Simulation summary

r²SCAN+rVV10 gives an adsorbed zinc cluster of 4 atoms on single-layer WS2 (energetically best mounded or standing shape) a min. d(Zn–Zn), intracluster of 2.58 Å, a nearest-neighbor distance to a surface S atom of 3.33 Å, a Σq_Bader over the cluster atoms of 0.18 e, a total Hirshfeld spin moment of the cluster of 0.0 μB and an E_adh (vs. isolated cluster at its as-adsorbed geometry, positive if bound) of 0.54 eV.